formula & space group & system & theory & remark & result \\
\hline
rhombohedral PbMgSSe & #160 & - & DFT (PBE) & doubtful & static dielectric constant 47.3 \\
monoclinic As$_{2}$Sb$_{2}$SeTe$_{5}$ & #6 & ε$_{biax}$ = -1% in the (001) plane & HSE06@PBE & doubtful: the k-points may have missed a band edge, or a crossing of bands & calculated band gap 0.40 eV \\
orthorhombic SiGeC$_{14}$ & #44 & ε$_{biax}$ = -1.5% in the (001) plane & DFT (PBE) & - & longest distance from C to its first shell of neighbours 1.785 Å; strain normal to the (001) plane 0.535 % \\
GeSb2Te4 & - & sheet, +1% uniaxial strain in its plane, at right angles to a shortest lattice vector & rSCAN & doubtful & ionization potential 4.74 eV \\